DFT results

Q: What does HSE06 give for MgSnSSe in C2/m, #12?
A: The average distance from Sn to its 6 nearest neighbors is 3.001 Å.